amorphous In-Zn-O with In:Zn = 1:2, In atom (bonded to 6 O; 2.70 Å from the defect) at interstitial H (charge -1; as a hydroxyl; nearest metals Zn at 2.4 Å, Zn at 2.4 Å, In at 2.6 Å, In at 2.7 Å and Zn at 2.7 Å) by DFT (r2SCAN) (remark: such values missed their lab check, which had only other elements; a learned potential made the glass; it may ionize in a larger cell; metals trap two of the electrons, and in HSE06 such forms are almost never as stable as charge +1; includes a lasting rearrangement of the glass) -> quadrupole coupling C_Q of ¹¹⁵In 206 MHz, field-gradient asymmetry η 0.18
divanadium nitride in P3̄1m, trigonal, substitutional antimony impurity at the vanadium site (Sb_V) by PBEsol on r2SCAN geometries (remark: not checked against measurements) -> solution energy (against bulk Sb and bulk V) 4.89 eV
hydroxylated monoclinic HfO2(001), with 7.6 bridging OH per nm², surface O atom (bonded to H and 2 Hf; donating an H bond to O; 0.2 Å below the adsorbate-free surface's top heavy atom) beside the adsorbed product of the step O-HfCl3* + H2O → O-HfCl2(OH)* + HCl (earlier: HfCl4 binds at O-H and loses Cl as HCl), coverage 0.95 per nm² by r2SCAN+rVV10 (remark: the product may have lower forms) -> bond length O-H 0.99 Å, shortest bond length O-Hf 2.11 Å, longest bond length O-Hf 2.16 Å, hydrogen-bond length from H to its acceptor (donated to O) 1.74 Å
TiAl in P4/mmm, Br migration by the interstitial mechanism, in the fastest direction, along [001] by PBEsol + harmonic transition-state theory on rescaled r2SCAN geometries and vibrations (remark: not checked against measurements; run without spin, though r2SCAN would give the crystal moments; most of the impurity would be trapped at vacancies, so a measured diffusivity would be lower) -> log10 of the diffusivity in m²/s (100 °C) -29.6, log10 of the diffusivity in m²/s (400 °C) -19.0, log10 of the diffusivity in m²/s (800 °C) -14.1, activation energy of diffusion (Arrhenius slope at 400 °C) 1.77 eV, log10 of the diffusion prefactor D0 in m²/s (400 °C) -5.8
bixbyite-structure In₂O₃(111) fluorinated to 3.4 F per nm², ligand transfer F* + SiHCl(CH3)2 → H* + SiFCl(CH3)2, which hands H to a top In atom (originally bonded to 3 O and 3 F), 1.78 nm^2 surface supercell by transition-state theory on ωB97M-V//r2SCAN+rVV10 (remark: r2SCAN+rVV10 missed its lab check on barriers; the reagent may bind far more strongly at the surface's O) -> log10 of the rate constant of crossing the barrier in s⁻¹ (from the adsorbed state, 150 °C) 1.0, log10 of the rate constant of crossing the barrier in s⁻¹ (from the adsorbed state, 250 °C) 3.2, log10 of the rate constant of crossing the barrier in s⁻¹ (from the adsorbed state, 350 °C) 4.6
reaction Rh(C2H4)2(acac)* → Rh(C2H4)(acac)* + C2H4* on Rh(100), acac: acetylacetonate by r2SCAN+rVV10//rev-vdW-DF2 (remark: the same calculation in rev-vdW-DF2 missed its lab check; DFT didn't follow the whole path) -> activation barrier from the adsorbed reactant 0.16 eV, energy of the transition state relative to the gas-phase reactant -3.58 eV
hydroxylated wurtzite ZnO(0001), OH_br density = 5.6 nm⁻² (br = bridging), reaction O-H* + InMe2(dmp) → O-InMe(dmp)* + CH4 (first ligand exchange; dmp = 3-dimethylaminopropyl), periodic surface cell, 1.08 nm² by transition-state theory on HSE06-D3(BJ)//r2SCAN+rVV10 (remark: r2SCAN+rVV10 missed its lab check on barriers; the polar slab has an unscreened field) -> log10 of the rate constant of crossing the barrier in s⁻¹ (from an intermediate, 100 °C) 0.3, log10 of the rate constant of crossing the barrier in s⁻¹ (from an intermediate, 200 °C) 2.9, log10 of the rate constant of crossing the barrier in s⁻¹ (from an intermediate, 300 °C) 4.7, log10 of the rate constant of crossing the barrier in s⁻¹ (from an intermediate, 400 °C) 5.9
perovskite SrZrO3 with 1 Ta for Zr and 1 N for O in 8 formula units, lowest arrangement found, stress-free, space group P1, pseudocubic axes a ≤ b ≤ c by DFT (LDA) (remark: not checked against measurements; includes local shifts around the defects) -> mean polar displacement of Zr along a 0.002 Å, mean polar displacement of Zr along b 0.001 Å, mean polar displacement of Zr along c 0.010 Å
α-cristobalite SiO2(101) with 4.9 single silanols per nm², loss peak (mostly the C-H stretch of CH bonded to two C and Ru) in the infrared difference spectrum (after less before, reacting groups only, field normal to the surface, 20 cm-1 line width) of the step O-Ru(C5H5)* + H2O → O-Ru(OH)* + CpH (earlier: RuCp2 binds at O-H and loses Cp as CpH), 1.6 nm² cell by r2SCAN+rVV10 (remark: such values missed their lab check in r2SCAN+rVV10; the product may have lower forms) -> harmonic wavenumber 3216 cm-1
adsorbed H₂O on Mo(321) with preadsorbed I at 6.3 atoms/nm², cell cross-section 1.11 nm^2 by rev-vdW-DF2 -> net Bader charge on the adsorbate -0.01 e, work function change on adsorption -0.15 eV, highest harmonic wavenumber of the adsorbate 3584 cm-1
Al/W co-doped tetragonal ZrO₂ (P42/nmc) with 6.25% Al and 3.12% W on the cation sites, zero pressure, one Zr₂₉Al₂WO₆₄ SQS by HSE06 on r2SCAN+rVV10 geometries (remark: not checked against measurements; the tetragonal cell is distorted, and is tetragonal only on average) -> highest filled level relative to the polar Pca21 phase's (aligned at the anions) -0.10 eV, lowest empty level relative to the polar Pca21 phase's (aligned at the anions) 0.22 eV
a-InGaZnO (In:Ga:Zn = 5:1:3), In atom (bonded to 5 O; 3.75 Å from the defect) at interstitial H (charge -1; as H on metal; nearest metals Zn at 1.7 Å, In at 1.9 Å, Zn at 2.6 Å, In at 3.2 Å and In at 3.3 Å) by DFT (r2SCAN) (remark: such values missed their lab check, which had only other elements; a learned potential made the glass; usually not the lowest form at this charge; includes a lasting rearrangement of the glass) -> quadrupole coupling C_Q of ¹¹⁵In -369 MHz, field-gradient asymmetry η 0.69
aqueous-phase oxidation of SiH(GeH₃)(OH)-GeH₃ at its Si-Ge bond by a peracetic acid/HF mixture (SiGe cluster model), multi-step oxidation pathway, 3 extra explicit waters, 1 mol L⁻¹ pre-associated etchant by ωB97M-V/SMD//B3LYP-D4 (remark: this method missed its lab check) -> Gibbs energy of the reactant complex relative to the separated reactants (25 °C) 19.0 kJ/mol, Gibbs energy of the first transition state relative to the separated reactants (Si-O forms and H transfer, 25 °C) 70.9 kJ/mol, Gibbs energy of the intermediate relative to the separated reactants (adduct, 25 °C) 68.7 kJ/mol, Gibbs energy of the second transition state relative to the separated reactants (Ge-O forms, Si-Ge breaks, O-O breaks and 2 H transfers, 25 °C) 81.4 kJ/mol, Gibbs energy of the product complex relative to the separated reactants (25 °C) -440.4 kJ/mol
clean W(110) surface after addition of 21.2 H/nm², recoil ejection of W from the surface, W kicked along the outward surface normal, bonded to the surface by 10 W-W and 4 W-H bonds, 1.21 Å beneath the topmost atom, 0.85 nm² supercell, T = 0 K by r2SCAN+rVV10 on r2SCAN geometries (remark: the same calculation in r2SCAN missed its lab check on differences between elements' cohesive energies; the free atom's calculated spin isn't the real one's) -> frozen-atom removal energy (to take neutral W far away with every atom frozen) 12.24 eV
HfO₂/SiO₂ gate stack on Si₀.₇₅Ge₀.₂₅(001) biaxially strained to Si, Si dangling bond (backed by one Ge, one O and one Si) with Al in place of the Si (charge 0; 0.7 Å into the Si0.75Ge0.25 from the Si0.75Ge0.25/SiO2 interface at the channel's upper face; nearest its centre are Al at 0.0 Å, O at 1.7 Å and Si at 2.4 Å) in a stack by PBEsol on HSE06 geometries (remark: atoms' shifts narrowly missed their lab check; one small model of the interface; the alloy is an ordered stand-in) -> initial-state O 1s binding-energy shift caused by the defect (one atom 1.7 Å from the defect's centre) -0.61 eV, initial-state Si 2p binding-energy shift caused by the defect (one atom 2.4 Å from the defect's centre) -0.19 eV, initial-state Ge 2p binding-energy shift caused by the defect (one atom 2.4 Å from the defect's centre) -0.08 eV, initial-state O 1s binding-energy shift caused by the defect (one atom 3.0 Å from the defect's centre) 0.35 eV, initial-state Si 2p binding-energy shift caused by the defect (one atom 3.1 Å from the defect's centre) -0.28 eV, initial-state O 1s binding-energy shift caused by the defect (one atom 3.4 Å from the defect's centre) 0.13 eV
clean 4H-SiC (112̄0), C atom (bonded to 3 H and O) of intact adsorbed MeOH, θ = 0.93 nm⁻² by r2SCAN+rVV10 (remark: at best metastable, as a reacted form is lower) -> bond length C-H 1.09 Å, bond length C-O 1.45 Å, height above the adsorbate-free surface's top heavy atom 2.4 Å
amorphous InGaZnO₄ with a surface OH density of 6.9 nm⁻², band of the In-O stretch of OH bonded to Ga and In (mixed with the skeletal bend at OH bonded to Ga and In; skeletal bend at Mo bonded to Cl and four O; one mode per cell) at the reacting site before the step O-MoO2Cl* + H2O → O-MoO2(OH)* + HCl (earlier: MoO2Cl2 binds at O-H and loses Cl as HCl), supercell cross-section 1.2 nm² by DFT-PBEsol (remark: not checked against measurements; one small patch, and a learned potential made the glass; less sure, as it couples to atoms that were held; rough, from few k-points) -> infrared intensity (per cell, summed over both in-plane directions) 110 km/mol
tetragonal strontium titanate, substitutional rhenium impurity at the titanium site (ReTi), charge +2, spin 1/2, about C1 symmetry, nucleus: O with 1 Re at 1.95 Å, 1 Ti at 2.02 Å and 2 Sr at 2.72 to 2.74 Å, 1.95 Å from the atom with the most spin by r2SCAN on HSE06 geometries (remark: some of the distortion may be the host's own) -> quadrupole coupling eQVzz/h of ¹⁷O -2.73 MHz, net spin on the atom (in its Voronoi cell) 0.067 electrons
gaseous Rh(CH3C(O)O)(CO)2 by ωB97X-D3(BJ) -> dipole moment 0.97 D
the aqueous cleavage of the Ge-Ge bond of GeH2(OH)-GeH3 (a cluster model of germanium) by F⁻ with NH4⁺, 3 further explicit waters, etchant at 1 mol/L, its parts already together, associative path by ωB97M-V/SMD//B3LYP-D4 (remark: this method missed its lab check; ωB97M-V's barriers for Ge and SiGe are far above those from measured etch rates) -> gas-phase electronic part of the Gibbs energy barrier at 25 °C 37.6 kJ/mol, continuum solvation part of the Gibbs energy barrier at 25 °C 45.6 kJ/mol, zero-point part of the Gibbs energy barrier at 25 °C -9.4 kJ/mol, thermal enthalpy part of the Gibbs energy barrier at 25 °C 0.4 kJ/mol, entropic (-TΔS) part of the Gibbs energy barrier at 25 °C 51.4 kJ/mol
diamond (carbon), boron–vacancy complex (BC–VC), total magnetization (μB): 2 for q = -1, 1 for q = -2 by hybrid DFT (HSE06) (remark: the pair isn't bound at some charges; such values missed their lab check) -> relaxation energy (charge -1, from the geometry of charge -2) 0.19 eV, Huang Rhys factor (charge -1, from the geometry of charge -2) 2.9, effective phonon energy (charge -1, along the -1/-2 configuration coordinate) 66 meV, relaxation energy (charge -2, from the geometry of charge -1) 0.16 eV, Huang Rhys factor (charge -2, from the geometry of charge -1) 2.7, effective phonon energy (charge -2, along the -1/-2 configuration coordinate) 60 meV
aqueous Ga-N scission with F⁻ as the etching species (Ga(NH₂)₂(NH₃)-NHGa(NH₂)₂(NH₃) cluster for GaN), 3 additional explicit water molecules, 1 M etchant, pathway in which the metal first binds the incoming group by ωB97M-V/SMD//B3LYP-D4 (remark: this method missed its lab check; the metal has fewer neighbors than in many solids, so may react far more easily than its film; the metal may hold too few waters; ωB97M-V's barriers on metals are below measured ones; forms with a further bridge, which can be much lower, were left out) -> gas-phase electronic part of the Gibbs energy barrier at 25 °C 67.3 kJ/mol, continuum solvation part of the Gibbs energy barrier at 25 °C -12.9 kJ/mol, zero-point part of the Gibbs energy barrier at 25 °C -3.8 kJ/mol, thermal enthalpy part of the Gibbs energy barrier at 25 °C 0.2 kJ/mol, entropic (-TΔS) part of the Gibbs energy barrier at 25 °C 0.5 kJ/mol
elementary step CoH(PF₃)₄* → Co(PF₃)₄* + H* at the Co/Si-terminated (110) surface of CoSi₂ by RPBE//rev-vdW-DF2 (remark: the reactant is unbound in this method, so this means little) -> activation barrier from the adsorbed reactant 1.01 eV
N-vacancy defect near the interface between Al₂SiO₅ and GaN(0001), d = 6.2 Å from interface 2 into GaN, (0001̄) N-face of GaN abutting Al₂SiO₅, NN: 4 Ga by DFT (r2SCAN) (remark: one site in one model; the same calculation in HSE06 missed its lab check) -> effective correlation energy U (charge +2) -0.07 eV, effective correlation energy U (charge +1) 2.48 eV, effective correlation energy U (charge 0) 0.16 eV
a shorted capacitor of tetragonal (P42/nmc) HfO2 (100) between O-ended RuO2(100) electrodes, 8 cation planes thick, clamped to the polar phase's lattice, pseudocubic indices, fourfold axis in the plane along the polar phase's long axis, rutile RuO2 strained to fit the film, abrupt single-domain model by spin-polarized r2SCAN+rVV10 on geometries relaxed without spin (remark: the same calculation in HSE06 missed its lab check; the film's middle turned polar; an electrode reconstructed) -> electron barrier (mean of both interfaces) 3.04 eV, hole barrier (mean of both interfaces) 1.93 eV
F loss from MoF₆* to give MoF₅* and F* on the Si-terminated (112) facet of tetragonal-phase MoSi₂ already covered by 14.5 F adatoms per nm², cell cross-section 1.24 nm^2 by RPBE//rev-vdW-DF2 (remark: the surface itself rearranges; the layer rearranges into a lower form than its reference; an adsorbed state may be short-lived; it may split as it lands; the layer has a lower arrangement that the search missed; counts from the reactant's rearranged layer; the top may be too high, as its layer is in a higher form than the reactant's; may include a further rebuilding of the surface; no saddle was found on the path) -> energy of the proposed path's top above the separately adsorbed products 0.61 eV
wurtzite GaN in P63mc, Cd on Ga's site next to a vacancy of N, charge +1, spin 1/2, about Cs symmetry, nucleus: Ga with 3 N at 1.89 Å, 3.24 Å from the atom with the most spin by DD-PBE0 on HSE06 geometries (remark: this charge is never the stable one; the isotropic part lacks core polarization) -> isotropic ⁶⁹Ga hyperfine coupling a -22.1 MHz, axial ⁶⁹Ga hyperfine coupling b (A∥ = a + 2b) 19.3 MHz
amorphous In-Ga-Zn oxide (In:Ga:Zn = 2:1:3), O atom (bonded to 1 In and 3 Zn; 2.63 Å from the defect) at an O vacancy holding two H (charge 0; as two H on metals; the missing O was bonded to 3 In and 1 Zn; nearest metals In at 2.0 Å, In at 2.1 Å, Zn at 2.5 Å, In at 2.6 Å and Zn at 3.2 Å) by DFT (r2SCAN) (remark: such values missed their lab check; a learned potential made the glass) -> quadrupole coupling C_Q of ¹⁷O 2.18 MHz, field-gradient asymmetry η 0.37
an extra Cl atom in amorphous Ru70Ta30, mean over cells, without zero-point energy by PBEsol on rescaled r2SCAN geometries (remark: not checked against measurements; a most stable site has a host atom moved to another place, and a lower one may have been missed; a learned potential made the glass) -> solution energy at the most stable site (per atom, from Cl2 gas) 0.71 eV
clean Cu(100), ordered monolayer of the sulfonic acid C4H10O3S (R-SO3H → RSO3* + ½ H2, R = butyl), 2-molecule cell, 4.51 molecules/nm² by rev-vdW-DF2 (remark: this kind of calculation missed its lab check) -> monolayer thickness (from the uncoated surface's top atom to the molecules', not counting H) 7.0 Å
HfO2/SiO2 on Si(001), O atom (bonded to 2 Si at 1.65 to 1.66 Å with an angle of 142°; 5.8 Å from the defect's centre; 0.1 Å into the Si from the Si/SiO2 interface at the channel's upper face) at interstitial H (charge 0; spin moment 1 μB; 1.4 Å into the amorphous SiO2 from the Si/SiO2 interface at the channel's upper face) in a stack by PBEsol ΔSCF on HSE06 geometries (remark: atoms' shifts narrowly missed their lab check; one small model of the interface; the mean of any spin-split line) -> core-level O 1s binding-energy shift (relative to the same atom without the defect) -0.02 eV
aqueous cleavage of the B-O bond of BF2-OSi(OH)3 (a cluster model of borosilicate glass) by HO2⁻ (keeping its O-O bond), explicit solvation by 3 further H2O, 1 mol dm⁻³ etchant, by an associative mechanism by ωB97M-V/SMD//B3LYP-D4 (remark: this method missed its lab check) -> Gibbs energy of the reactant complex relative to the separated reactants (25 °C) -26.3 kJ/mol, Gibbs energy of the first intermediate relative to the separated reactants (adduct, 25 °C) -113.1 kJ/mol, Gibbs energy of the second intermediate relative to the separated reactants (adduct, 25 °C) -45.4 kJ/mol, Gibbs energy of the product complex relative to the separated reactants (25 °C) -102.4 kJ/mol